Calculated properties

compound & symmetry & case & theory & result \\
\hline
SnPtSeS₂ & C2/m & (010) in-plane biaxial strain of -2.25% & HSE06 & calculated energy band gap 2.03 eV \\
lithium silver molybdenum oxide LiAgMoO₄ & I4̄ & - & PBEsol & elastic stiffness constant C33 60.71 GPa; elastic stiffness constant C44 13.53 GPa; polycrystalline Poisson's ratio ν (Hill average) 0.380; longitudinal wave speed c_L in a polycrystal 3.512 km/s; transverse sound velocity v_t of the polycrystalline aggregate 1.544 km/s; θ_D^el 208.5 K \\